DFT results

Task: estimate the rev-vdW-DF2 result for IrI3 [Fddd, #70].
Answer: shortest I-Ir distance 2.683 Å